Computed values

TiSi2 in Fddd, C54 structure, axes b < a < c, in shear on (001) along [110], other stresses relaxed by r²SCAN (remark: this method missed its lab check) -> ideal shear strength (first maximum of the true stress) 16.7 GPa, ideal-strength-to-shear-modulus ratio 0.194
a 4-atom Cu cluster on β-Si3N4(0001) with 6.0 Si-H and 6.0 NH per nm², lowest form found, unreacted with the surface by r2SCAN+rVV10 (remark: this method missed its lab check; rests on an intact structure that is metastable against reacting with the surface) -> per-atom dissociation energy of the supported cluster into isolated adatoms 1.27 eV, energy cost of splitting off one atom as an isolated adatom 1.94 eV, formation energy per atom relative to the bulk metal 1.97 eV, per-atom atomisation energy of the adsorbed cluster into gas-phase atoms, leaving the clean slab 2.16 eV, energy to split into supported clusters of 2 and 2 atoms 0.95 eV
amorphous In-Ga-Zn oxide (In:Ga:Zn = 1:2:1), In atom (with a share of the trapped electrons; neighbours O at 2.10, 2.16, 2.28 and 2.45 Å; nearest metal Ga at 2.55 Å; 4.36 Å from the defect) at an O vacancy holding one H (charge -1; as H on metal; the missing O was bonded to 1 In, 1 Ga and 1 Zn; nearest metals In at 2.0 Å, Zn at 2.1 Å, Ga at 2.6 Å, Ga at 3.2 Å and Zn at 3.5 Å) by r²SCAN (remark: not checked against measurements; a learned potential made the glass; metals trap two of the electrons, and in HSE06 such forms are almost never as stable as charge +1; includes a lasting rearrangement of the glass; without the cell's charged background, about 0.2 eV higher per unit of positive charge; with the core hole its sign may differ) -> initial-state In 1s core-level binding energy shift relative to the In average in the defect-free film 0.04 eV, In 1s binding energy shift in the initial-state approximation, relative to the same atom without the defect -0.01 eV
gas-phase dissociation PH2(NHMe)⁺ → PH(NHMe)⁺ + H by ωB97M-V//ωB97X-D3(BJ) (remark: not checked against measurements) -> energy of dissociation at 0 K 1.89 eV
AlN in P63mc, wurtzite structure, in shear on (11-22) along [11-2-3], other stresses relaxed by r²SCAN -> interatomic distance of the most elongated Al-N neighbor pair at 0% applied shear strain 1.887 angstrom, interatomic distance of the most elongated Al-N neighbor pair at 1.4% applied shear strain 1.890 angstrom, interatomic distance of the most elongated Al-N neighbor pair at 3.5% applied shear strain 1.895 angstrom, interatomic distance of the most elongated Al-N neighbor pair at 7% applied shear strain 1.902 angstrom, interatomic distance of the most elongated Al-N neighbor pair at 10.5% applied shear strain 1.907 angstrom, interatomic distance of the most elongated Al-N neighbor pair at 12.2% applied shear strain 1.909 angstrom
gas-phase reaction Hf(OSiMe3)4 → Hf(OSiMe3)3 + OSiMe3 by a collision-limit estimate on r2SCAN-D4//PBE0-D3(BJ) (remark: not checked against measurements) -> log10(k∞,max/s⁻¹) at 200 °C -40.5, log10(k∞,max/s⁻¹) at 300 °C -29.7, log10(k∞,max/s⁻¹) at 400 °C -22.1
gas-phase reaction In(NMe2)3 → In(NMe2)2 + NMe2 by PBE0-D3(BJ) -> r(In-N), leaving ligand, reactant geometry 2.021 angstrom, cumulative Wiberg-Mayer bond order of the leaving ligand to the remaining fragment 0.87, reciprocal of the compliance constant of the bond that breaks 252 N/m, Q_Bader(L), L = leaving ligand, reactant geometry -0.54 e, vertical bond dissociation energy, electronic energy only 234 kJ/mol
Ru(CH3C(CH)C(CH2)CH3)(CO)3 adsorbed on Ru(10-11) by RPBE//rev-vdW-DF2 (remark: the same calculation in rev-vdW-DF2 missed its lab check; some starts fell apart, so it may be short-lived) -> energy of formation from Ru(s), CH4(g), H2O(g) and H2(g) 10.72 eV
rutile SnO2 in P42/mnm, H-on-O substitution by HSE06 + a hydrogenic model with r2SCAN's band mass (remark: the host's gap may be too narrow; this method missed its lab check) -> transition level ε(+/0) measured from the VBM 2.84 eV, transition level ε(+/0) measured down from the CBM 0.03 eV; vs experimental value: SnO2 (P42/mnm): defect level below the conduction band 50 meV (single crystal, for H, donor, after exposure to H2), defect level below the conduction band 50 meV (single crystal, for H, donor)
the gas-phase dissociative ionization e⁻ + CuCl(CO) → CuCl⁺ + CO + 2 e⁻ by ωB97M-V//ωB97X-D3(BJ) (remark: not checked against measurements; unsure, as CCSD(T) disagrees) -> thermochemical onset at 0 K 11.64 eV
HCHO adsorbed on Ir(111) with an F precoverage of 13.6 nm⁻², 1.03 nm² cell by RPBE//rev-vdW-DF2 (remark: the same calculation in rev-vdW-DF2 missed its lab check on clean surfaces) -> binding energy to the surface (negative if bound) -0.78 eV
m-HfO2, Fe-on-Hf substitution, charge -2, spin 2, about C1 symmetry, nucleus: Hf with 7 O at 1.96 to 2.29 Å, 3.85 Å from the atom with the most spin by HSE06 (remark: hardly checked against measurements for such a metal; the isotropic part lacks core polarization) -> hafnium-177 hyperfine interaction tensor eigenvalue closest to zero 2.42 MHz, ¹⁷⁷Hf A-tensor eigenvalue of intermediate magnitude 2.57 MHz, ¹⁷⁷Hf HFC principal value Aii (greatest in magnitude) 2.92 MHz
HfO2 in the polar orthorhombic Pca2₁ phase with Al on 12.5% of the cation sublattice, layered by filling adjacent cation planes ⊥ b in turn, and charge-compensating vacancies on 3.12% of O sites, stress-free, Hf28Al4O62 cell, uniform polarization reversal with the polar and spacer layers swapping roles by r²SCAN (remark: not checked against measurements; includes an atom's hop to another site; another path to the same state is lower) -> polarization switching barrier 63.6 meV per formula unit
diamond cubic Si in Fd-3m, interstitial Fe next to interstitial H, net spin 2 μB at charge +1 and 3 μB at charge 0, in a metastable form at charge 0 by HISS (remark: such values missed their lab check) -> Franck–Condon relaxation energy in charge state +1 after a vertical transition from charge state 0 0.45 eV, Franck–Condon relaxation energy in charge state 0 after a vertical transition from charge state +1 0.52 eV
HfF4 bulk phase in C2/c, etch reaction HfF4(s) + 4 H2(g) → HfH4(g) + 4 HF(g) by rev-vdW-DF2//r2SCAN+rVV10 (remark: only r2SCAN+rVV10 has a lab check's verdict) -> energy change of the overall reaction per etched atom 11.39 eV
amorphous 5:1:3 indium-gallium-zinc oxide, In atom (bonded to 6 O; 3.01 Å from the defect) at an O vacancy holding one H (charge +1; as H on metal; the missing O was bonded to 3 In and 1 Zn; nearest metals Zn at 1.6 Å, In at 2.1 Å, In at 2.6 Å, Zn at 3.0 Å and In at 3.0 Å) by LAK on r2SCAN geometries (remark: such values missed their lab check, which had only other elements; a learned potential made the glass) -> ¹¹⁵In nuclear quadrupole coupling constant (C_Q) 187 MHz
wurtzite ZnO with Ca on 8.33% of the cation sites, (0001) film at +3% biaxial strain, one quasi-random Zn44Ca4O48 cell by LDA (remark: the same calculation in HSE06 missed its lab check) -> theoretical band-gap energy (counting any defect levels) 1.10 eV
RhP3 (rhodium phosphide) in Im-3, r2SCAN structure by HSE06 + Boltzmann transport with a constant mean free path (remark: the same calculation in r2SCAN missed its lab check; its Fermi surface is small, so slight doping could change this greatly; the mean Hall coefficient's sign depends on the scattering that is assumed) -> apparent carrier concentration from the magnitude of the mean Hall coefficient at 295 K 0.0190 ×10²² cm⁻³, Hall mobility at 295 K normalized to a 1 nm mean free path 3.16 cm² V⁻¹ s⁻¹
rutile TiO2, (100) film clamped to the lattice of IrO2, space group Pnn2, the ideal rutile cell's axes, single domain at 0 K and fixed strain by r2SCAN+rVV10 with PBEsol's Born charges and ε∞ (remark: this method missed its lab check; the cell is polar, so this may be a frozen ferroelectric's response; undoped rutile TiO2 comes out much too soft) -> out-of-plane dielectric constant between fields of ±1 MV/cm 85.6, out-of-plane polarization change ΔP⊥ under an applied field of 1 MV/cm 7.49 μC/cm2, electrostatic energy density stored at 1 MV/cm along the film normal 3.73 J/cm³
SiC in P63mc, B_C at the C core of the basal-plane 30° Shockley partial dislocation, 4H polytype, Burgers vector 1/3⟨1-100⟩, line along ⟨11-20⟩, glide plane (0001), core structure: glide set, with its core atoms paired along the line, one defect per 12.3 Å of line by HSE06 on r2SCAN geometries (remark: the same calculation in r2SCAN missed its lab check in Si) -> Eb to the dislocation (q = -1, Eb > 0 attractive) 0.88 eV, Eb to the dislocation (q = +1, Eb > 0 attractive) 2.34 eV, Eb to the dislocation (q = 0, Eb > 0 attractive) 1.52 eV
gaseous cyclo[CH(SiI3)CHCHCHCH], 10 Pa in 100 Pa of N2 by unimolecular rate theory on ωB97M-V//PBE0-D3(BJ) (remark: this method missed its lab check on main-group rates; faster routes may be missing) -> upper bound on the total one-step unimolecular decomposition rate constant, as log10(k/s⁻¹), at 100 °C -19.8, upper bound on the total one-step unimolecular decomposition rate constant, as log10(k/s⁻¹), at 200 °C -11.3, upper bound on the total one-step unimolecular decomposition rate constant, as log10(k/s⁻¹), at 300 °C -5.8, upper bound on the total one-step unimolecular decomposition rate constant, as log10(k/s⁻¹), at 400 °C -2.0, minimum possible temperature for the overall single-step unimolecular decomposition rate to reach 0.01 s⁻¹ 400 °C
silicon-doped ZrO2 in the polar Pca2_1 phase, Si on 6.25% of cation sites, (001) film at -1% biaxial strain, one quasi-random Zr30Si2O64 cell, uniform polarization reversal with the polar and spacer layers swapping roles by HSE06 on r2SCAN+rVV10 geometries -> theoretical band-gap energy (at the transition state) 5.48 eV
Al0.75Sc0.25N (wurtzite), Y content 16.7% of cation sites, stress-free, one quasi-random Al28Sc12Y8N48 cell by PBEsol (remark: the same calculation in r2SCAN+rVV10 missed its lab check) -> kt2 (electromechanical coupling) 24.1 %
amorphous InGaZnO4, O atom (neighbours Zn at 1.95 Å (which has 4 O), Zn at 2.04 Å (4 O), In at 2.13 Å (5 O), In at 2.38 Å (6 O); 2.61 Å from the defect) at interstitial H (charge 0; as H on metal; nearest metals Zn at 1.7 Å, In at 1.9 Å, Ga at 2.8 Å, Zn at 2.8 Å and In at 2.9 Å) by r²SCAN (remark: a learned potential made the glass; the structure isn't a minimum in HSE06; this form is never the stable one in HSE06) -> s-projected atomic spin population (PAW sphere) 0.002 electrons, l = 1 projected spin population in the atom's PAW augmentation sphere 0.061 electrons